PBEsol+D3(BJ) gives the (010) facet of CdGePAs [Cc, no. 9] (film thickness 16.5 Å) (remark: doubtful: it includes the strain energy of another functional's geometry) a surface energy σ of 0.94 J/m2.
PBEsol gives the (11-20) facet of Na2TaVSe4 [P-6m2, no. 187] (film thickness 3.5 Å) a surface energy σ of 0.77 J/m2.
r²SCAN+SOC predicts that the (001) surface of ScNbGe [I4/mmm] (7.4 Å film) has a surface energy σ of 1.00 J/m2.
r²SCAN+rVV10 predicts that the (010) facet of LaCrS3 [Pnma, no. 62] (film thickness 7.5 Å) (remark: doubtful: it includes the strain energy of another functional's geometry) has a surface energy σ of 1.10 J/m2.
r2SCAN gives the (100) surface of ScHfTaO6 [P42nm] (4.8 Å film) a surface energy σ of 1.29 J/m2.
mBEEF gives the (100) facet of CrRh [Cmmm, no. 65] (film thickness 5.7 Å) (remark: doubtful: it includes the strain energy of another functional's geometry) a surface energy σ of 2.65 J/m2.
PBEsol gives the (10-10) facet of In4PAs3 [R-3m, no. 166] (film thickness 5.7 Å) a surface energy σ of 0.52 J/m2.
optB88-vdW gives the (100) facet of CoPdP [P4/nmm, no. 129] (film thickness 5.3 Å) (remark: doubtful: it includes the strain energy of another functional's geometry) a surface energy σ of 1.88 J/m2.
PBEsol predicts that the (10-10) facet of LiInSe2 [R-3m, no. 166] (film thickness 9.0 Å) has a surface energy σ of 0.84 J/m2.
PBEsol predicts that the (010) surface of Cd2Hg2STe3 [Cm] (6.7 Å film) has a surface energy σ of 0.23 J/m2.
r2SCAN predicts that the (100) facet of HgZn2S2Te [Imm2, no. 44] (film thickness 4.0 Å) has a surface energy σ of 0.24 J/m2.
PBEsol gives the (101) facet of Rb2OsCl4Br2 [I4/mmm, no. 139] (film thickness 11.6 Å) a surface energy σ of 0.08 J/m2.